DFT results

2H-molybdenum ditelluride (space group P63/mmc, #194), uniaxial [0001] strain of -1% by PBEsol on HSE06 bands + spin-orbit coupling (remark: doubtful) -> electron mobility averaged over all directions at room temperature 156.0 cm²/(V s), μ_e along the stress axis at room temperature 165.9 cm²/(V s)
GaBP2 (space group P-4m2) by PBEsol on HSE06 bands + spin-orbit coupling -> electron mobility averaged over all directions at room temperature 1308 cm²/(V s), mobility of electrons parallel to the c axis at room temperature 1951 cm²/(V s), average electron mobility perpendicular to the stress at room temperature 1469 cm²/(V s), μ_p at room temperature (isotropic average) 724.8 cm²/(V s), μ_h,ab (300 K) 683.0 cm²/(V s), hole mobility parallel to the applied stress at room temperature 683.0 cm²/(V s)
zinc blende ZnTe, uniaxial [110] strain of -1.2% by PBEsol on HSE06 bands + spin-orbit coupling -> electron mobility averaged over all directions at room temperature 1259 cm²/(V s), μ_e along the stress axis at room temperature 1242 cm²/(V s), average electron mobility perpendicular to the stress at room temperature 1267 cm²/(V s), μ_p at room temperature (isotropic average) 181.7 cm²/(V s), hole mobility parallel to the applied stress at room temperature 273.7 cm²/(V s), average hole mobility perpendicular to the stress at room temperature 135.7 cm²/(V s) [experiment: unstrained ZnTe (zinc blende, F-43m): hole mobility 100 cm²/(V s) (approximate); unstrained ZnTe (zincblende, F-43m): electron mobility 340 cm²/(V s) (300 K)]
InGaAl2N4 (space group P-42m) by PBEsol on HSE06 bands + spin-orbit coupling -> electron mobility averaged over all directions at room temperature 1049 cm²/(V s), basal-plane component of the electron mobility tensor at room temperature 1084 cm²/(V s), mobility of electrons parallel to the c axis at room temperature 979.4 cm²/(V s), μ_p at room temperature (isotropic average) 46.74 cm²/(V s), μ_h,ab (300 K) 48.48 cm²/(V s), hole mobility along the c axis at room temperature 43.27 cm²/(V s)